First-principles data

compound & case & functional & remark & Ta 4f7/2 relative binding energy (substrate line set to zero) [eV] \\
\hline
bare cubic TaN(100), distorted & surface Ta atom (bonded to 5 N, and to Cl of the adsorbate; 0.6 Å below the adsorbate-free surface's top heavy atom; one of 3 alike) beside reacted SiHCl3 (split into Cl2HSi (on Ta) and Cl (on Ta)), coverage 0.65 per nm² & PBEsol ΔSCF on r2SCAN+rVV10 geometries & its lab check passed, but had no case like this; the thin slab distorts; the surface is metastable, as it has a lower form; the slab is probably too thin, so it may be 0.4 eV off; other products may be lower & -0.05 \\